Nb2Ir6AlSi3 (space group I4mm); GAM; calculated band gap 0.00 eV
Mg3Ga (space group R-3m); r2SCAN; a 6.105 Å; lattice constant c 29.80 Å
Ca4Au5Si3 (space group Cm), neutral C_i, 36 atoms per supercell; r2SCAN; electronic DOS in a window of about ±0.4 eV centered on the Fermi energy 0.325 states/eV per atom
ordered Hf0.6Ti0.4N (space group I4/mmm), Pb_Hf (site 2 of 2), 1/15 substitution; r2SCAN; electronic DOS in a window of about ±0.4 eV centered on the Fermi energy 0.383 states/eV per atom
Pt4Ni5 (space group C2/m), (110) surface plane, 10.0 Å thick film; PBEsol; magnetic moment per atom 0.59 Bohr magnetons per atom
VRuIrGa (space group F-43m); vdW-DF-cx; calculated band gap 0.00 eV
Ni2TeSe3 (space group C2/m); LDA (remark: doubtful: it includes the strain energy of another functional's geometry); heat of formation -0.24 eV/atom
PtVMoSe6, ultrathin sheet; HSE06; WF 5.70 eV
La4Ag2O (space group I4/mmm), (100) surface plane, 12.4 Å thick film; HSE06; electronic DOS in a window of about ±0.2 eV centered on the Fermi energy 0.866 states/eV per atom
Mn3Co3Si2 (space group R3m); PBEsol; calculated band gap 0.00 eV
MgCo2P2 (space group I4/mmm), In_Mg, 1/5 substitution; r2SCAN; electronic DOS in a window of about ±0.4 eV centered on the Fermi energy 0.576 states/eV per atom
KNa2P (space group Fm-3m); PET-OMat-S (machine-learned potential); lowest q = 0 optical phonon frequency ν_opt (minus sign if imaginary) 113.3 1/cm
Ca3Pt6PdB2 (space group C2/m), Al substituting for Pt, 1 in 18; HSE06; electronic DOS in a window of about ±0.4 eV centered on the Fermi energy 0.234 states/eV per atom
SrCa2Zn2 (space group I4/mmm); HSE06 (remark: doubtful: it includes the strain energy of another functional's geometry); heat of formation -0.06 eV/atom
Rb2TlInO4 (space group P2/m); PBE0; calculated largest energy gap near the Fermi level 3.131 eV; calculated energy separation between the highest filled and lowest empty states 3.131 eV
ordered CuAl0.5Ga0.5Br4 (space group C2); HSE06 (remark: doubtful: it includes the strain energy of another functional's geometry); E_mix (ref. CuGaBr4 and CuAlBr4, both I-4) 0.051 meV per atom
Ga5Al2N5P2 (space group P1), neutral V_Al (4-fold site), vs. pure elements, 28 atoms/cell; AM05 (remark: doubtful: it includes the strain energy of another functional's geometry); ΔEf 4.16 eV
stibioclaudetite (SbAsO3), Si_Sb, 1/8 substitution; rVV10; total magnetic moment per cell 1 Bohr magnetons; maximum site-projected spin moment 0.140 Bohr magnetons
Hf3Mn2Pd (space group P4/mmm), (110) surface, 9.0 Å film; AM05 (remark: doubtful: the result may owe much to the strain of another method's geometry); maximum site-projected spin moment 2.507 Bohr magnetons
BaCu2S2 (space group I4/mmm), La_Ba, 1/5 substitution; r2SCAN (remark: doubtful: the moment doesn't fit the electron count, so bands are partly filled on this k-mesh); total magnetic moment per cell 0.778 Bohr magnetons; maximum site-projected spin moment 0.245 Bohr magnetons
SrLa2Al2Ge4 (space group Cm); PBEsol; atomic volume 22.8 Å^3/atom
RuIr2Si2 (space group P-3m1), Pd_Ir, 1/12 substitution; PBEsol; ΔE_sub -0.16 eV
SrPb2Te3 (space group P-3m1), (11-20) surface, 9.2 Å film; PBEsol; specific surface energy 0.40 J m-2
Mo3Zn (space group Pm-3n), Al substituting for Zn, 1 in 8; PBEsol; electronic DOS in a window of about ±0.4 eV centered on the Fermi energy 0.669 states/eV per atom
AuCu4Sn (space group F-43m), In_Sn, 1/4 substitution; r2SCAN (remark: doubtful); ΔE_sub -0.42 eV
Pt7SnSb2 (space group I4/mmm); PET-OMat-S (machine-learned potential); heat of formation -0.31 eV/atom
MgZr2Sn (space group I4/mmm), (100) surface plane, 6.5 Å thick film; r2SCAN+D3(BJ)-ATM+SOC; specific surface energy 1.56 J m-2
Zr2PdAu3 (space group P4mm), neutral B_i, 24 atoms per supercell; WC; electronic DOS in a window of about ±0.4 eV centered on the Fermi energy 0.448 states/eV per atom
Ti3TaMo8 (space group Immm), Pb_Mo (next to 9 Mo, 2 Ta and 3 Ti), 1/24 substitution; BEEF-vdW (remark: doubtful: it includes the strain energy of another functional's geometry); ΔE_sub 2.43 eV
Ta2GaC MAX phase, Sc_Ta, 1/16 substitution; r2SCAN; ΔE_sub -0.83 eV
zirconium monochloride (space group P-3m1), ultrathin sheet, number of layers: 1; mTASK; electronic DOS in a window of about ±0.2 eV centered on the Fermi energy 0.506 states/eV per atom
ordered CuIn0.5Al0.5S1.5Te0.25Se0.25 (space group P1); PET-OMat-S (machine-learned potential); G_VRH 27.06 GPa; Hill-averaged Young's modulus 71.31 GPa; highest Γ-point phonon frequency of the simulation cell 408.9 1/cm; E_mix (ref. Cu2InAlS3Se and Cu2InAlS3Te, both P1) 3.023 meV per atom; νH 0.318; isotropic aggregate VP 4.742 km/s